Calculated properties

formula	symmetry	functional	Debye temperature from elastic constants [K]
La3SmN4	Pm-3m	MACE-MPA-0 (machine-learned potential)	400.2